Calculated properties

| crystal | space group | theory | maximum magnitude of the atomic-sphere moment μ(Pt) [μ_B] | maximum magnitude of the atomic-sphere moment μ(O) [μ_B] |
|---|---|---|---|---|
| AcPtSnO$_{6}$ | P$\bar{3}$1c | HSE | 0.42 | 0.17 |